DFT results

| Formula | Space group | Case | Method | ⟨δ⟩ relative to Ir metal [mm/s] |
|---|---|---|---|---|
| Ir₂LaP₂ | P4/nmm, #129 | 193Ir Mössbauer spectrum | DFT (r2SCAN) | -0.24 |
| Al₂CuIr₂CoV₂ | P-4m2, #115 | 193Ir Mössbauer spectrum | DFT (r2SCAN) | 1.34 |
| Ir₃Rh₂V₃ | Immm, #71 | 193Ir Mössbauer spectrum | DFT (r2SCAN) | 1.22 |
| Mg3Ir3Ga2 | Immm | 193Ir Mössbauer spectrum | DFT (r2SCAN) | -0.14 |
| AlIr₄Sr₂Si₃ | P-4m2, #115 | 193Ir Mössbauer spectrum | DFT (r2SCAN) | 0.76 |
| Ir4ZnAl3 | Pmmm | 193Ir Mössbauer spectrum | DFT (r2SCAN) | -0.64 |
| V2MnIr3 | Cmmm | 193Ir Mössbauer spectrum | DFT (r2SCAN) | 1.10 |
| Ir₂LaGe₂ | P4/nmm, #129 | 193Ir Mössbauer spectrum | DFT (r2SCAN) | 0.10 |
| Ga₅Ir₆Sc | Cmmm, #65 | 193Ir Mössbauer spectrum | DFT (r2SCAN) | -1.03 |
| PdIr₂RhLa₆ | R3, #146 | 193Ir Mössbauer spectrum | DFT (r2SCAN) | 3.50 |
| Y3Ir7Ga2 | R-3m | 193Ir Mössbauer spectrum | DFT (r2SCAN) | 0.67 |
| IrBa | P6₃/mmc, #194 | 193Ir Mössbauer spectrum | r²SCAN+rVV10 | 2.31 |